First-principles data

| crystal | symmetry | theory | remark | result |
|---|---|---|---|---|
| GeSn3S5Te3 | P3m1 | rev-vdW-DF2 | - | density of states N(E) averaged over approximately E_F ± 0.4 eV 0.440 states/eV per atom |
| HfFe6Ge4Si2 | P6/mmm | GGA-PBEsol | doubtful | density of states N(E) averaged over approximately E_F ± 0.4 eV 0.904 states/eV per atom; maximum local spin moment 1.378 μB |
| Co1 Ga1 Ru1 Ta1 | P4/nmm, #129 | r²SCAN | - | density of states N(E) averaged over approximately E_F ± 0.4 eV 0.443 states/eV per atom |
| Cu3 Sb1 Se4 | Pc, #7 | GGA-PBEsol | - | density of states N(E) averaged over approximately E_F ± 0.4 eV 0.514 states/eV per atom; energy per atom referenced to the I-42m atomic arrangement 50.27 meV atom⁻¹ |